DFT results

Al2Te3 (space group R-3m, No. 166) | rVV10 (remark: without LO-TO splitting) | ω_max(Γ): 292 1/cm